Within r²SCAN+rVV10, the C$_{2}$H$_{4}$ adsorption complex on clean Ta(110) (coverage 0.81 per nm², intact) (remark: at best metastable, as a reacted form is lower in r2SCAN+rVV10) is found to have a shortest bond from adsorbate C to surface Ta of 2.25 Å, a shortest bond from adsorbate H to surface Ta of 2.11 Å, a largest change in C-C bond length on adsorption of 0.211 Å and a largest change in C-H bond length on adsorption of 0.056 Å. Within hybrid DFT (HSE06), Zn incorporated on the Ga sublattice (Zn$_{\mathrm{Ga}}$) in monoclinic Ga$_{2}$O$_{3}$ (charge +1, spin 1, on the Ga site with 4 O at a mean 1.84 Å, about Cs symmetry, nucleus: Ga with 4 O at 1.82 to 1.87 Å, 3.22 Å from the atom with the most spin, mean of 2 alike) (remark: the isotropic part lacks core polarization) is found to have a principal ⁶⁹Ga hyperfine value (smallest in size) of -13.1 MHz, a principal ⁶⁹Ga hyperfine value (middle in size) of -13.9 MHz and a principal ⁶⁹Ga hyperfine value (largest in size) of -14.0 MHz. Within harmonic free energies on RPBE//rev-vdW-DF2, HfN(100) slab with Hf/N termination and a NH$_{3}$ adsorbate layer (1.03 nm² cell) (remark: not checked against measurements; rough, and ignores reactions) is found to have an equilibrium coverage (200 °C, under 10 Pa of NH3) of 0.0 per nm², an equilibrium coverage (300 °C, under 10 Pa of NH3) of 0.0 per nm² and an equilibrium coverage (400 °C, under 10 Pa of NH3) of 0.0 per nm². the reaction PH2* → PH* + H* on Si-terminated hexagonal MoSi2(10-11) was studied in r²SCAN+rVV10//rev-vdW-DF2 (remark: not checked against measurements; the surface itself rearranges), where its reaction energy (each species adsorbed separately) equals 0.04 eV. V_O in a-In-Ga-Zn-O (In:Ga:Zn = 1:1:2) (Fermi level at the conduction band minimum, against ½O2) was studied in HISS (remark: a learned potential made the glass; not checked against measurements), where its standard deviation over sites of the formation energy (charge +2) equals 0.61 eV. Within LAK on r²SCAN geometries, an O atom (bonded to 1 In, 1 Ga and 1 Zn at 1.79 to 2.05 Å) in amorphous In-Ga-Zn-O (In:Ga:Zn = 3:2:1) (defect-free, quenched sample 2) (remark: such values missed their lab check; a learned potential made the glass) is found to have a quadrupole coupling C_Q of ¹⁷O of 4.87 MHz. The reaction BuCCH → C6H9* + H* (by C-H scission, with the H going to the surface's N; BuCCH = 1-hexyne) on pristine (100) surface of TiN (1.16 nm² cell) was studied in r²SCAN+rVV10 (remark: this method missed its lab check on barriers), where its activation barrier (from the adsorbed state) equals 1.16 eV and its transition-state energy (relative to the separated reactants) equals -0.02 eV. Within DFT (r2SCAN), layered hexagonal Al$_{0.75}$Sc$_{0.25}$N doped with 16.7 cat% La, held flat (clamped to the wurtzite phase's (0001) plane at +3% biaxial strain, one quasi-random Al28Sc12La8N48 cell) (remark: not checked against measurements) is found to have an energy relative to the wurtzite film of 189.0 meV per formula unit. Within hybrid DFT (HSE06), Cu incorporated on the Si sublattice (Cu$_{\mathrm{Si}}$) in zinc-blende Si$_{0.5}$Ge$_{0.5}$ [F$\bar{4}$3m] (an ordered alloy, charge 0, spin 1/2, about Cs symmetry, nucleus: Si with 4 Ge at 2.40 to 2.41 Å, 5.99 Å from the atom with the most spin) (remark: not the lowest state that a search found; not HSE06's ground state; probably depends on the cell's size; a mean over unlike nuclei or directions; sensitive to the k-mesh) is found to have a net spin on the atom (in its Voronoi cell) of 0.044 electrons, a net s spin on the atom (in its PAW sphere) of 0.003 electrons, a net p spin on the atom (in its PAW sphere) of 0.016 electrons and a net d spin on the atom (in its PAW sphere) of 0.002 electrons. Within harmonic transition-state theory on optB88-vdW//rev-vdW-DF2, the reaction CH2CHCH2O* → CH2CHCHO* + H* on Ru(0001) (remark: the same calculation in rev-vdW-DF2 missed its lab check on barriers) is found to have a log10 of the forward rate constant in s⁻¹ (200 °C) of 9.3, a log10 of the forward rate constant in s⁻¹ (300 °C) of 10.0, a log10 of the forward rate constant in s⁻¹ (400 °C) of 10.5 and a log10 of the backward rate constant in s⁻¹ (300 °C, per site at unit coverages) of 5.2. Within DFT (r2SCAN), an ordered alloy formed by replacing 1 out of every 16 Si atoms with Pb in Si [Fd$\bar{3}$m] (neutral Si15Pb cell of symmetry F-43m, in tension along [111], other stresses relaxed) is found to have a transverse strain (along [1-10], at 15% tensile strain) of -1.7 %, a transverse strain (along [1-10], at 16.5% tensile strain) of -1.9 %, a transverse strain (along [1-10], at 17.5% tensile strain) of -2.0 %, a transverse strain (along [1-10], at 18.8% tensile strain) of -2.2 % and a transverse strain (along [1-10], at 20% tensile strain) of -2.3 %. Within RPBE//rev-vdW-DF2, the carbon-depositing step CCCCC* → CCCC* + C* on silicon-terminated NbSi$_{2}$(10$\bar{1}$2) (remark: the surface itself rearranges) is found to have an activation barrier from the adsorbed reactant of 1.44 eV. A Ga atom (bonded to 4 O; 3.92 Å from the defect) at an O vacancy (charge 0; the missing O was bonded to 1 In, 1 Ga and 1 Zn; nearest metals Zn at 1.6 Å, Ga at 1.8 Å, In at 2.5 Å, Zn at 2.6 Å and In at 3.1 Å) in underdense amorphous InGaZnO$_{4}$ of density 5.24 g/cm³ was studied in DFT (r2SCAN) (remark: not checked against measurements; a learned potential made the glass; with the core hole its sign may differ), where its initial-state Ga 1s binding-energy shift (relative to its element's mean in the defect-free film) equals -0.35 eV and its initial-state Ga 1s binding-energy shift (relative to the same atom without the defect) equals -0.43 eV. Within ωB97X-D3(BJ), gaseous In(NHMe)3⁻ (doublet, anion of: tris(methylamido)indium) is found to have a zero-point energy of 4.303 eV. gaseous Zr(SH) (name: (sulfanyl)zirconium) was studied in ωB97X-D3(BJ) (remark: a ground state's spin is unsure; the neutral has a lower form), where its Zr-S distance equals 2.425 Å. Within LAK, O_i in an a-Ta$_{2}$O$_{5}$ stack with TiN(001) electrodes on both sides (2.2 Å inside the electrode from interface 1, 8.6×10¹³ per cm²) (remark: one site in one model; the defect moves or rebonds away from this site; the oxide holds a little charge at the Fermi level; only its sign was checked against measurements) is found to have a shift of the electron barrier (positive if the effective work function rises) of -0.03 eV.